Calculated properties

| crystal | symmetry | case | theory | frequency ω at which the normalized cumulative κ<sub>L</sub> of 100 nm grains reaches 50% [1/cm] | frequency ω at which the normalized cumulative κ<sub>L</sub> of 100 nm grains reaches 90% [1/cm] |
|---|---|---|---|---|---|
| Hg2Ni2OF6 | Fd-3m | at 600 K | r2SCAN+U | 46 | 302 |
| RhBr<sub>3</sub> | C2/m | T = 600 K | r2SCAN+rVV10 | 45 | 106 |